Calculated properties

| compound | symmetry | case | method | total spin population on the N atoms [electrons] | total spin population on the Si atoms [electrons] | total spin population on the Ta atoms [electrons] |
|---|---|---|---|---|---|---|
| β-Si₃N₄ | P6₃/m | tantalum interstitial (Taᵢ), 0 charge state, S = 1/2, symmetry close to S₆ | DD-PBE0 on HSE06 geometries | 0.22 | 0.02 | 0.76 |